DFT results

Co3Ni3Cd2N2 [Pmmm, #47] by DFT-r2SCAN => magnetic moment 0.48 μB per atom
layered hexagonal aluminum nitride, started as P63/mmc by DFT-PBE => density 3.422 g/cm³, mean distance to the nearest neighbour 1.912 Å, lattice constant a 3.312 Å, lattice constant c 4.187 Å, shortest distance from Al to another atom 1.912 Å; vs experiment: AlN (hexagonal, P63mc): density 3.25 g/cm³ (293 K)
NaAgB2Te4 [I422] by DFT-PBE => formation energy 0.05 eV per atom
CdHgTe2 [R3m, #160], -1.5% uniaxial strain along [1-100] by DFT-PBEsol => volume 34.3 Å³ per atom